Simulation summary

| compound | symmetry | case | theory | result |
|---|---|---|---|---|
| double perovskite Ba2MgWO6 | Fm-3m | (110) surface | DFT-r2SCAN | surface energy 1.16 J m⁻² |
| rhombohedral Hf2N5RbZr2 | R3m | - | DFT-r2SCAN | heat of formation -1.70 eV per atom |